[r2SCAN with HSE06 band edges] yttrium carbodiimide (Y₂(CN₂)₃) (space group C2/m, monoclinic), sulfur replacing nitrogen (S_N), site 4i at 0.01 0 0.24: transition level (-1/+1) above E_v = 2.37 eV, transition level (-1/+1) below E_c = 1.20 eV
[HSE06] wolframite-type magnesium tungsten oxide (space group P2/c, monoclinic), fluorine replacing oxygen (F_O), site 4g at 0.28 0.39 0.06 (remark: further charges may be stable): donor level (0/+1) above E_v = 3.94 eV, donor level (0/+1) below E_c = 0.90 eV
[HSE06] La₄Zr₃O₁₂ (lanthanum zirconium oxide) (space group P1, triclinic), magnesium replacing lanthanum (Mg_La), site 1a at 0.56 0.09 0.26: double donor level (+1/+2) above E_v = 0.96 eV, double donor level (+1/+2) below E_c = 4.51 eV, transition level (-1/+1) above E_v = 1.08 eV, transition level (-1/+1) below E_c = 4.39 eV
[r2SCAN with HSE06 band edges] cotunnite hafnium dioxide (space group Pnma, orthorhombic), hafnium vacancy (V_Hf): transition level (-4/-3) above E_v = 2.08 eV, transition level (-4/-3) below E_c = 2.89 eV
[r2SCAN with HSE06 band edges] Sr₂SiS₄ (space group P2₁/m, monoclinic), sulfur vacancy (V_S), site 4f at 0.01 0.5 0.74 (remark: further charges may be stable; By its imaginary polar vibration the perfect crystal would distort at 0 K, and these numbers are for the undistorted form): transition level (0/+2) above E_v = 1.81 eV, transition level (0/+2) below E_c = 2.16 eV
[HSE06] La₂Zn₂O₅ (lanthanum zinc oxide) (space group Pnma, orthorhombic), interstitial lanthanum (Laᵢ): triple donor level (+2/+3) above E_v = 3.05 eV, triple donor level (+2/+3) below E_c = 0.35 eV
[r2SCAN with HSE06 band edges] ZnSn₂O₅ (zinc tin oxide) (space group Cmcm, orthorhombic), nitrogen replacing oxygen (N_O), site 4c at 0 0.78 0.25: donor level (0/+1) above E_v = 0.30 eV, donor level (0/+1) below E_c = 2.44 eV, acceptor level (-1/0) above E_v = 1.21 eV, acceptor level (-1/0) below E_c = 1.53 eV
[DD-RSH-CAM] hexagonal boron nitride, silicon at an interstitial site (Siᵢ): double donor level (+1/+2) above E_v = 2.62 eV, double donor level (+1/+2) below E_c = 4.11 eV, donor level (0/+1) above E_v = 3.32 eV, donor level (0/+1) below E_c = 3.42 eV, acceptor level (-1/0) above E_v = 4.55 eV, acceptor level (-1/0) below E_c = 2.19 eV
[HSE06] Sr₃As₄ (strontium arsenide) (space group Fdd2, orthorhombic), carbon replacing arsenic (C_As), site 16b at 0.09 0.5 0.0: donor level (0/+1) above E_v = 0.70 eV, donor level (0/+1) below E_c = 0.44 eV, acceptor level (-1/0) above E_v = 1.03 eV, acceptor level (-1/0) below E_c = 0.12 eV
[HSE06] Ba₂TeSe₂ (space group I4/mmm, tetragonal), selenium vacancy (V_Se): transition level (0/+2) above E_v = 0.25 eV, transition level (0/+2) below E_c = 1.72 eV
[r2SCAN with HSE06 band edges] ordered CuIn₀.₅Al₀.₅S₂ (space group I4̄, tetragonal), magnesium replacing copper (Mg_Cu), site 2c at 0 0.5 0.25: donor level (0/+1) above E_v = 2.03 eV, donor level (0/+1) below E_c = 0.03 eV
[PBE0] monoclinic zirconium oxide (space group P2₁/c, monoclinic), strontium–fluorine defect pair (Sr_Zr–Fᵢ) (remark: Sr_Zr–F_i(-1) can rearrange into a lower defect; the host may rearrange around Sr_Zr–F_i(-1); Sr_Zr–F_i can rearrange into a lower defect): transition level (-3/-1) above E_v = 2.62 eV
[PBE0] zirconium orthosilicate (ZrSiO₄) (space group I4₁/amd, tetragonal), vacancy–hydrogen defect pair (V_Si–Hᵢ) (remark: the host may rearrange around v_Si–H_i(+1); the host may rearrange around v_Si–H_i(0)): donor level (0/+1) above E_v = 2.38 eV
[r2SCAN+rVV10 with HSE06 band edges] AgMg₂InSe₄ (silver magnesium indium selenide) (space group Cm, monoclinic), nitrogen replacing selenium (N_Se), site 2a at 0.19 0 0.2: acceptor level (-1/0) above E_v = 0.12 eV, acceptor level (-1/0) below E_c = 1.04 eV
[HSE06] Dy₃AgGeS₇ (space group P6₃, hexagonal), zirconium replacing dysprosium (Zr_Dy) (remark: 4f levels left out): donor level (0/+1) above E_v = 2.02 eV, donor level (0/+1) below E_c = 0.91 eV
[HSE06] AlV₃O₉ (aluminum vanadium oxide) (space group C2/c, monoclinic), terbium replacing vanadium (Tb_V), site 8f at 0.12 0.1 0.18 (remark: 4f levels left out): double donor level (+1/+2) above E_v = 1.22 eV, double donor level (+1/+2) below E_c = 2.68 eV, double acceptor level (-2/-1) above E_v = 2.47 eV, double acceptor level (-2/-1) below E_c = 1.42 eV